{"formula": "Cu3KSr2ZnZr", "sg": "P3m1, #156", "xc": "r2SCAN+rVV10", "⟨γ⟩_Wulff [J m-2]": 0.52, "fractional area of the dominant set of symmetry-equivalent faces on the Wulff polyhedron [%]": 58, "equilibrium morphology flatness": 2.91, "elongation of the equilibrium morphology": 1, "sphericity of the Wulff shape": 0.77, "E_f of a 5 nm nanoparticle [eV atom⁻¹]": 0.054}
{"formula": "CsLi17Nb18O36", "sg": "P-3, #147", "xc": "DFT (PBEsol)", "⟨γ⟩_Wulff [J m-2]": 0.53, "fractional area of the dominant set of symmetry-equivalent faces on the Wulff polyhedron [%]": 80, "equilibrium morphology flatness": 7.35, "elongation of the equilibrium morphology": 1, "sphericity of the Wulff shape": 0.51, "E_f of a 5 nm nanoparticle [eV atom⁻¹]": -2.372}
{"formula": "sodium disilicate", "sg": "I4cm, #108", "xc": "r2SCAN meta-GGA", "⟨γ⟩_Wulff [J m-2]": 0.46, "fractional area of the dominant set of symmetry-equivalent faces on the Wulff polyhedron [%]": 85, "equilibrium morphology flatness": 1}
{"formula": "C48La9O8", "sg": "P-3m1, #164", "xc": "r2SCAN+rVV10", "⟨γ⟩_Wulff [J m-2]": 0.90, "fractional area of the dominant set of symmetry-equivalent faces on the Wulff polyhedron [%]": 66, "equilibrium morphology flatness": 5.6, "elongation of the equilibrium morphology": 1, "sphericity of the Wulff shape": 0.60, "E_f of a 5 nm nanoparticle [eV atom⁻¹]": -0.661}